- RhCoCuNi (space group C2): AM05 (remark: doubtful: it includes the strain energy of another functional's geometry) total energy with respect to the Pmm2 configuration with 50% unlike-atom pairs -18.87 meV atom⁻¹